First-principles data

| Crystal | Symmetry | Case | Theory | Result |
|---|---|---|---|---|
| KZnSb2 | P4/nmm | - | r²SCAN+rVV10 | formation energy from the elements -0.34 eV atom⁻¹ |
| Bi2CdMnO6 | R3 | - | r²SCAN+rVV10 | B_0 129 GPa |
| NaTl3 | I4/mmm | - | r2SCAN | formation energy from the elements -0.09 eV atom⁻¹ |
| Li2Co3MnO8 | R-3m | - | r²SCAN+U | V/N 9.2 Å³/atom |
| Cs2AgScI6 | Fm-3m | - | HSE06 | theoretical lowest direct bandgap 3.17 eV |
| W2MnB2 | Cmmm | - | r2SCAN | theoretical density 13.62 g/cm³; ΔE vs. competing phases 79 meV atom⁻¹; cohesive energy per atom 6.66 eV atom⁻¹; DOS at E_F 0.25 per eV per atom |
| NaCdAs | Pnma | - | HSE06 | theoretical lowest direct bandgap 0.23 eV |
| Li2HfO3 | C2/c | - | PBE | V/N 10.2 Å³/atom |
| TiFeAs | Pnma | double counting: fixed, kelvin: 600 | PBEsol+DMFT at 600 K with a fixed double counting, paramagnetic | charge gap of the paramagnetic DMFT solution 0.0 eV; m*/m_DFT from DMFT 2.7; DMFT Sommerfeld coefficient C_el/T per formula unit 36.5 mJ/(mol K²); largest long-lived local moment of the paramagnet along a single axis from dynamical mean-field theory 1.3 μ_B; largest single-axis instantaneous local moment from dynamical mean-field theory 2.05 μ_B |
| Cm3O3(BO3) | C2/m | - | r²SCAN+rVV10 | V/N 13.8 Å³/atom |
| MgBeP2 | C2 | - | LAK | formation energy from the elements -0.21 eV atom⁻¹ |
| Rb3Fe2O5 | Cm | - | r²SCAN+U | theoretical density 3.33 g/cm³ |